MgAuP in P3m1, (112̄0) facet, 10.3 Å thick layer by vdW-DF3-opt1 → electron affinity (EA) 4.74 eV